V4W5 (C2/m) by r²SCAN -> imaginary dielectric function ε2 (interband only) at 3 eV 21, imaginary dielectric function ε2 (interband only) at 5 eV 21
tetragonal LaCoAsN (P4/nmm) by r²SCAN -> imaginary dielectric function ε2 (interband only) at 0.5 eV 5.5, imaginary dielectric function ε2 (interband only) at 0.75 eV 3.7, imaginary dielectric function ε2 (interband only) at 1 eV 4.1, imaginary dielectric function ε2 (interband only) at 1.25 eV 4.1, imaginary dielectric function ε2 (interband only) at 1.5 eV 5.7, imaginary dielectric function ε2 (interband only) at 2 eV 5.4
cubic ZrFe₄In (F4̄3m) by r²SCAN -> imaginary dielectric function ε2 (interband only) at 0.5 eV 112, imaginary dielectric function ε2 (interband only) at 0.75 eV 75, imaginary dielectric function ε2 (interband only) at 1 eV 34, imaginary dielectric function ε2 (interband only) at 1.25 eV 28, imaginary dielectric function ε2 (interband only) at 1.5 eV 23, imaginary dielectric function ε2 (interband only) at 2 eV 28
tetragonal CaMnFeP₂ (I4̄m2) by r²SCAN -> imaginary dielectric function ε2 (interband only) at 3 eV 10, imaginary dielectric function ε2 (interband only) at 5 eV 8.6
tetragonal CaCuMg₆O₈ (P4/mmm) by r²SCAN+U -> imaginary dielectric function ε2 (interband only) at 0.5 eV 0.12, imaginary dielectric function ε2 (interband only) at 0.75 eV 0.98, imaginary dielectric function ε2 (interband only) at 1 eV 0.93, imaginary dielectric function ε2 (interband only) at 1.25 eV 0.95, imaginary dielectric function ε2 (interband only) at 1.5 eV 1.2, imaginary dielectric function ε2 (interband only) at 2 eV 0.23
La8P3NTe4 (R-3m) by r²SCAN+rVV10 -> imaginary dielectric function ε2 (interband only) at 3 eV 5.5, imaginary dielectric function ε2 (interband only) at 5 eV 9.0
orthorhombic IrGe₄ (Ccce) by r²SCAN -> imaginary dielectric function ε2 (interband only) at 0.5 eV 42, imaginary dielectric function ε2 (interband only) at 0.75 eV 27, imaginary dielectric function ε2 (interband only) at 1 eV 23, imaginary dielectric function ε2 (interband only) at 1.25 eV 23, imaginary dielectric function ε2 (interband only) at 1.5 eV 26, imaginary dielectric function ε2 (interband only) at 2 eV 23
hexagonal IrPtZn₄Ge₂ (P6̄m2) by r²SCAN -> imaginary dielectric function ε2 (interband only) at 0.5 eV 42, imaginary dielectric function ε2 (interband only) at 0.75 eV 26, imaginary dielectric function ε2 (interband only) at 1 eV 17, imaginary dielectric function ε2 (interband only) at 1.25 eV 21, imaginary dielectric function ε2 (interband only) at 1.5 eV 18, imaginary dielectric function ε2 (interband only) at 2 eV 18